Computed values

| Crystal | System | Theory | Remark | Result |
|---|---|---|---|---|
| α-cristobalite SiO2(101) with 4.9 single silanols per nm² | band of the bend of CH bonded to two C and Hf (mixed with the C-C stretch of CH bonded to two C and Hf; the 3rd highest in wavenumber of 5 such; 8 modes per cell) at the reacting site after the step O-Hf(C5H5)2Cl* + H2O → O-Hf(C5H5)2(OH)* + HCl (earlier: HfCp2Cl2 binds at O-H and loses Cl as HCl), 1.6 nm² cell | DFT (PBEsol) | such values missed their lab check in r2SCAN+rVV10; another conformer than in r2SCAN+rVV10; the product may have lower forms | harmonic band position averaged over modes with intensities as weights 1043 cm-1 |
| β-Si3N4(0001) with 6.0 NH2/nm² and 6.0 NH/nm² | band of the bend of NH bonded to two Si (mixed with the torsion of NH2 bonded to Si; the lower in wavenumber of 2 such; one mode per cell) at the reacting site before the step N-H* + N-HfCl3* → (N)2HfCl2* + HCl (earlier: HfCl4 binds at N-H and loses Cl as HCl), cell area 1.5 nm² | DFT (PBEsol) | such values missed their lab check in r2SCAN+rVV10 | harm. freq. 689 cm-1 |